C<sub>18</sub>H<sub>10</sub>N<sub>2</sub>SSe (space group Pmn2<sub>1</sub>); r2SCAN+rVV10; selenium 4p occupation number per atom: 3.9; occupied Se 4p band centre relative to the VBM: -2.97 eV; sulfur 3p occupation number per atom: 3.9; occupied S 3p band centre relative to the VBM: -3.47 eV
C12H12AgN5O5S (space group P-1, no. 2); r2SCAN+rVV10; nitrogen 2p occupation number per atom: 3.1; occupied N 2p band centre relative to the VBM: -5.55 eV; hydrogen 1s occupation number per atom: 0.6; occupied H 1s band centre relative to the VBM: -6.79 eV; sulfur 3p occupation number per atom: 3.7; occupied S 3p band centre relative to the VBM: -4.73 eV